DFT results

We ran HSE06 on C on O's site next to C on O's site in monoclinic HfO2 (space group P21/c) (charge -1, spin 1/2, on the O site with 4 Hf at a mean 2.20 Å and the O site with 3 Hf at a mean 2.08 Å, about C1 symmetry, nucleus: Hf with 5 O at 2.03 to 2.21 Å and 2 C at 2.14 to 2.17 Å, 2.14 Å from the atom with the most spin) (remark: hardly checked against measurements for such a metal; the orbital term is left out, and may be large; the isotropic part lacks core polarization) and found that its isotropic ¹⁷⁷Hf hyperfine coupling a is -7.53 MHz and its axial ¹⁷⁷Hf hyperfine coupling b (A∥ = a + 2b) is 1.26 MHz.